compound, symmetry, method, computed band gap [eV]
I2 Se1 Tl4, No. 64, HSE, 1.27
Ba1 S4 Si1 Sr1, No. 11, r²SCAN+rVV10, 3.34